DFT results

At the r2SCAN on r2SCAN+rVV10 geometries level, a surface Cu atom (bonded to 9 Cu, and to Ge of the adsorbate; level with the adsorbate-free surface's top heavy atom) beside intact adsorbed Ge(OMe)4 on bare Cu(111) slab (areal coverage of 1.14 per square nanometer) (remark: at best metastable, as a reacted form is lower) shows a ground-state q_Bader(Cu) of -0.08 e and a Bader charge of Cu with the core hole (hole charge included) of 0.43 e.